Simulation summary

DFT-PBEsol run on wurtzite-structure AlN containing 16.7 at.% magnesium and 16.7 at.% silicon relative to total cations, (0001) film at +1% biaxial strain, one quasi-random Al32Mg8Si8N48 cell, single domain (remark: not checked against measurements) finished: piezoelectric tensor element e33 = 1.72 C m⁻², piezoelectric tensor element e31 = -0.56 C m⁻², piezoelectric tensor element e15 = -0.27 C m⁻², e31,f piezoelectric coefficient of a substrate-clamped film = -1.16 C m⁻²